Simulation summary

Formula & Symmetry & System & Method & Remark & Highest phonon wavenumber at q = 0 (without LO–TO splitting) [cm⁻¹] \\
\hline
chalcopyrite AgAlS2 & - & at 0.5 gigapascals & r²SCAN & without LO-TO splitting & 445 \\
ordered MgSe0.5Te0.5 & I-42d & - & r²SCAN & without LO-TO splitting & 306 \\
chalcopyrite CdSiAs2 & I-42d & under +4.5% shear between [110] and [001] & MACE-MPA-0 (machine-learned potential) & without LO-TO splitting & 345 \\
TiTaWAl & F-43m & - & PBEsol & without LO-TO splitting & 324 \\
CoAl7 & Fm-3m & at the lattice parameters of CoPd7 & r²SCAN & without LO-TO splitting & 410 \\
Sr3Sc2Cu2O5Te2 & I4/mmm & - & MACE-MPA-0+D3(BJ) (machine-learned potential) & without LO-TO splitting & 711 \\
Pt5In & P-62m & -0.8% biaxial strain in the (0001) plane & PBEsol & without LO-TO splitting & 181 \\
NiAs-type PdTe & - & uniaxial strain ε = +1.2% along [1-100] & PBEsol & without LO-TO splitting & 188 \\